Simulation summary

compound & symmetry & theory & result & experiment \\
\hline
Al1 Cl3 O2 S1 & P-1 & r2SCAN+D4 & formation energy per atom -1.56 eV/atom & - \\
AgCuF6 & R-3 & r2SCAN+rVV10 & crystallographic density D$_{x}$ 4.96 g/cm3; ΔE vs. competing phases -2 meV/atom; cohesive energy (E$_{coh}$) 3.02 eV/atom & - \\
Be$_{2}$CrF$_{6}$ (beryllium chromium fluoride) & P$\bar{1}$, triclinic & r²SCAN & crystallographic density D$_{x}$ 2.57 g/cm3; ΔE vs. competing phases 40 meV/atom; cohesive energy (E$_{coh}$) 5.03 eV/atom & - \\
cubic perovskite TlMnCl$_{3}$ & - & PBE+U & maximum local magnetic moment 4.47 μB; net magnetization 0.00 T; energy advantage of parallel spin alignment over the best alternative arrangement -26 meV per magnetic atom & TlMnCl3 (phase not stated): ordered moment = 4.7 μB (for Mn, 77 K) \\